{"compound": "CdCu2S2SnTe2", "space_group": "C2, #5", "system": "carriers: holes", "method": "HSE06 with spin-orbit coupling where it matters, at 300 K", "HSE06 density-of-states hole mass m_dh [m0]": 0.80}